First-principles data

Co3Ni3N2 [P321], 1 + 1 superlattice by DFT (PBEsol) -> density of states within about 0.4 eV of the Fermi level 1.036 states/eV per atom, spin polarisation near the Fermi level -22.39 %, largest spin moment on one atom 0.603 μB
AgAuYTlO4 [P-6m2], 2 + 2 superlattice by DFT (PBEsol) (remark: doubtful) -> density of states within about 0.4 eV of the Fermi level 0.109 states/eV per atom
ordered InTe<sub>0.5</sub>Se<sub>0.5</sub>, two-dimensional (2D) nanosheet, double layer, interlayer rotation 180°, Se at the Te top site by HSE06 hybrid DFT (remark: doubtful) -> ionization energy 5.45 eV
ordered Hf<sub>0.5</sub>Zr<sub>0.5</sub>SnS<sub>2</sub>Se<sub>2</sub> [P3m1], superlattice period 2 + 2 by rev-vdW-DF2 -> formation energy -1.00 eV per atom